First-principles data

Compound  Symmetry  Functional  net magnetization [μB/atom]
ScPu2Cl6  C2/m  r2SCAN+rVV10  1.4
VCdTl₂F₆  Fm-3m  r2SCAN+U  0.3
Co₄Hf₃P₄  Immm  r2SCAN  0.0
MnMg₃S₄  P2/c  r2SCAN  0.0